gas-phase reaction RuCp2 + Si(NH2)4 → Ru(NHSi(NH2)3)Cp + CpH, second reactant: a molecular model of an amino group; surface modeled: silicon nitride / r2SCAN-D4//ωB97X-D3(BJ) (remark: not checked against measurements; the new group bends back onto the metal, which a surface may not allow) / ΔH of reaction at 298 K: 197.2 kJ mol⁻¹